Computed values

magnesium zinc oxide (MgZnO$_{2}$) (Amm2, #38), neutral hydrogen interstitial (H$_{\mathrm{i}}$), under -0.5% of biaxial strain in the (10-10) plane, 32-atom cell | PBEsol | maximum change in position of a host atom: 0.393 Å
BN (Fmm2, #42), neutral lithium interstitial (Li$_{\mathrm{i}}$), 24-atom cell | rev-vdW-DF2 | maximum change in position of a host atom: 0.255 Å
3R-CuInO$_{2}$, neutral missing oxygen atom (V$_{\mathrm{O}}$), 28-atom cell | PBEsol | maximum change in position of a host atom: 0.410 Å
zinc-blende TiC, neutral interstitial titanium (Ti$_{\mathrm{i}}$), 54-atom cell | PBEsol | maximum change in position of a host atom: 0.232 Å
CdB$_{4}$Sn (Pmmm, #47), neutral nitrogen interstitial (N$_{\mathrm{i}}$), 24-atom cell | r2SCAN | maximum change in position of a host atom: 0.272 Å
barium titanium tantalum oxide (Ba$_{2}$TiTaO$_{6}$) (P4/mmm, #123), neutral interstitial oxygen (O$_{\mathrm{i}}$), 30-atom cell | PBEsol | maximum change in position of a host atom: 1.026 Å
dhcp Al (P6$_{3}$/mmc, #194), neutral nitrogen interstitial (N$_{\mathrm{i}}$), 48-atom cell | r2SCAN | maximum change in position of a host atom: 0.142 Å
MgTaNbO6 (P42nm), neutral Nb-on-Ta antisite, 36-atom cell | PBE (remark: doubtful: the cells may differ in a second way, such as a distortion that only some of them made, so their differences needn't come from the stated change) | maximum change in position of a host atom: 0.188 Å
hafnium titanium silicide (HfTiSi$_{4}$) (P$\bar{1}$, #2), neutral oxygen interstitial (O$_{\mathrm{i}}$), 36-atom cell | PBEsol | maximum change in position of a host atom: 0.272 Å
GeSi$_{7}$ (R3, #146), neutral interstitial germanium (Ge$_{\mathrm{i}}$), 32-atom cell | PBE | maximum change in position of a host atom: 1.061 Å
BaSrNb2O6 (Fm-3m), neutral O interstitial, 30-atom cell | PBEsol | maximum change in position of a host atom: 1.051 Å
palladium nickel silicide (PdNi$_{3}$Si$_{4}$) (P2$_{1}$/m, #11), neutral oxygen interstitial (O$_{\mathrm{i}}$), 32-atom cell | PBE | maximum change in position of a host atom: 0.589 Å